Computed values

SrPd4Sb2 (P42/mnm) by r2SCAN+rVV10 -> ΔHf -0.67 eV atom⁻¹
BiIn2O5 (C2/c) by DFT (r2SCAN) -> ΔHf -1.47 eV atom⁻¹
CCl2F2 (Fdd2) by HSE06+D3 -> ΔHf -1.11 eV atom⁻¹
MgZn2O3 (Imm2) by DFT (r2SCAN) -> ΔHf -2.04 eV atom⁻¹
Na2Mo2O7 (Cmce) by hybrid DFT (HSE06) -> ΔHf -2.03 eV atom⁻¹ [observed: formation enthalpy -2245.1 kJ/mol (298 K)]
Ba3Ir2O9 (R-3c) by DFT (r2SCAN) -> ΔHf -1.92 eV atom⁻¹
V6MnGe (Pm-3) by DFT (r2SCAN) -> ΔHf -0.23 eV atom⁻¹
PaPt3 (P63/mmc) by DFT (r2SCAN) -> ΔHf -1.09 eV atom⁻¹
SrNd2O4 (Fd-3m) by DFT (r2SCAN) -> ΔHf -3.40 eV atom⁻¹
TiAg2 (P4/nmm) by DFT (r2SCAN) -> ΔHf -0.03 eV atom⁻¹
HfTi2AlN (Cmcm) by DFT (r2SCAN) -> ΔHf -1.08 eV atom⁻¹
SrCoF5 (P21/c) by r2SCAN+U -> ΔHf -3.07 eV atom⁻¹
Sr3MgZn3 (Imm2) by DFT (r2SCAN) -> ΔHf -0.15 eV atom⁻¹
SrCu3Si2 (C2/m) by DFT (r2SCAN) -> ΔHf -0.28 eV atom⁻¹
Ca6Cr2N6H (R-3) by DFT (r2SCAN) -> ΔHf -1.09 eV atom⁻¹
Ga2AlTe3 (C2/m) by hybrid DFT (HSE06) -> ΔHf -0.49 eV atom⁻¹
In7GaP8 (F-43m) by r2SCAN+rVV10 -> ΔHf -0.36 eV atom⁻¹
Sc2Pt3Al5 (Cmc21) by DFT (r2SCAN) -> ΔHf -1.06 eV atom⁻¹
KCu4S3 (P4/mmm) by DFT (r2SCAN) -> ΔHf -0.52 eV atom⁻¹
K2Nb3Br9 (C2/m) by hybrid DFT (HSE06) -> ΔHf -1.32 eV atom⁻¹
Ti4SiN3 (P63/mmc) by DFT (r2SCAN) -> ΔHf -1.63 eV atom⁻¹
Ga4SiSb2Te (I-42m) by r2SCAN+rVV10 -> ΔHf -0.19 eV atom⁻¹
SrMg14ZnO16 (I4/mmm) by hybrid DFT (HSE06) -> ΔHf -2.63 eV atom⁻¹
cubic perovskite KOsO3 by DFT (r2SCAN) -> ΔHf -1.44 eV atom⁻¹